Within DD-r2SCANH, a neutral As vacancy in Fr3Cu3As2 (R-3m) (32-atom cell) is found to have a calculated widest DOS gap near the Fermi level EF of 1.132 eV, a calculated electronic gap between occupied and empty levels of 0.853 eV, a net spin magnetisation per cell of 1 μ_B and a largest atomic spin magnetic moment of 0.037 μ_B.
Within DFT (r2SCAN), the (10-10) surface plane of Sr2Zn6Ga3 intermetallic (P-62m) (20.0-Å-thick slab) is found to have a surface energy σ of 0.8 J/m2.